[HSE06] orthorhombic Cs2YbBrCl3 in Cmme: mean atomic volume = 37.7 Å³ per atom
[PET-OMat-S (machine-learned potential)] Ni2Co5Cu in Cmmm: mean atomic volume = 11.0 Å³ per atom